Calculated properties

PET-OMat-S (machine-learned potential) predicts that FeCo$_{3}$Pd$_{2}$ (space group P3m1) has a c$_{44}$ of 42.68 GPa and a Poisson's ratio (Voigt–Reuss–Hill average) of 0.331.
GGA-PBEsol gives neutral v$_{Cu}$ in Ba$_{2}$CuHgS$_{4}$ (space group P4/mmm) (32-atom supercell, referenced to the pure elements) a defect formation energy of 0.81 eV.
SevenNet-l3i5 (machine-learned potential) gives IrCo2Ni2Al5 (space group R3m) a bulk modulus of 179 GPa.
PW91 predicts that WIrO4 (space group I41md) has a DOS near E$_{F}$ (about ±0.4 eV) of 0.455 states/eV per atom.